First-principles data

Mo₃Li₂S₄ (#1), (001) surface plane; r²SCAN; E_surf: 0.54 J m-2
Ni2Ga (P63/mmc), (11-20) surface, no spin; r²SCAN; E_surf: 1.82 J m-2
Sn₇Be₈HfAs₁₆ (#82), (001) surface plane; r²SCAN (remark: may be polar); E_surf: 1.02 J m-2
Tl24Zn7SnCl40 (I-4m2), (110) surface; r²SCAN; E_surf: 0.13 J m-2
Au₃AlN₂₀O₅₆ (#2), (011̄) surface plane; r2SCAN+rVV10; E_surf: 0.22 J m-2
MnPt7 (Fm-3m), (111) surface; r²SCAN; E_surf: 1.68 J m-2
Ti2Ta3B6 (Amm2), (001) surface; r²SCAN; E_surf: 3.38 J m-2
AgTlTe₂ (#129), (001) surface plane; r2SCAN+rVV10; E_surf: 0.30 J m-2
Pd₂YSi₂ (#139), (116) surface plane; r2SCAN+rVV10; E_surf: 1.75 J m-2
Sn₂InMg₅Na₂ (#194), (0001) surface plane; r²SCAN; E_surf: 0.20 J m-2
CdHg₂S₃ (#36), (110) surface plane; r2SCAN+rVV10; E_surf: 0.37 J m-2
Cu₂RhHf (#139), (112) surface plane; r²SCAN; E_surf: 1.90 J m-2
CuRh₃La₂ (#166), (202̄5) surface plane; r²SCAN (remark: perhaps lowered by a distortion); E_surf: 1.31 J m-2
α-BaZn2As2 (Pnma), (100) surface; r2SCAN+rVV10; E_surf: 0.92 J m-2
Zn₂Ca₂P₃ (#12), (001) surface plane; r²SCAN; E_surf: 0.88 J m-2
YCa₈ (#139), (110) surface plane; r²SCAN; E_surf: 0.45 J m-2